DFT results

PbCd₃SeTe₃ [Pmm2] (-0.5% biaxial strain parallel to (001)) was studied in PET-OMat-S (machine-learned potential), where its atomic volume equals 37 Å3/atom.